Simulation summary

MgMnMo2O8 in P-1, 2 + 2 superlattice / GGA-PBEsol (remark: not the ground state; doubtful) / directionally averaged hole effective mass (harmonic mean) 1.177 m_e
Sr2LiCuP2 in Pmm2, 1 + 1 superlattice / HSE12 / directionally averaged hole effective mass (harmonic mean) 0.361 m_e / Voigt–Reuss–Hill shear modulus 39.44 GPa / polycrystalline Young's modulus (Hill) 95.67 GPa / Poisson's ratio νH in the Hill approximation 0.213 / longitudinal sound speed in the polycrystalline material 5.234 km s⁻¹ / S-wave velocity of the polycrystalline material 3.162 km s⁻¹
orthorhombic RbTlF2 in Pmma, #51, 4/4 superlattice / r²SCAN+rVV10 / directionally averaged hole effective mass (harmonic mean) 0.834 m_e
tetragonal ReAlSi in P4/nmm, #129 / r²SCAN (remark: doubtful) / directionally averaged hole effective mass (harmonic mean) 0.293 m_e
perovskite-type rubidium niobate in Amm2, #38 / GGA-PBEsol (remark: doubtful) / directionally averaged hole effective mass (harmonic mean) 1.618 m_e
trigonal BaGaSnH in P3m1, #156 / TASK / directionally averaged hole effective mass (harmonic mean) 0.081 m_e
orthorhombic ordered RbCuS0.5Se0.5 in Amm2, #38 / GGA-PBEsol (remark: doubtful) / directionally averaged hole effective mass (harmonic mean) 0.578 m_e
orthorhombic CuInSeS in Pmm2, #25, 1/1 superlattice / HSE / directionally averaged hole effective mass (harmonic mean) 0.366 m_e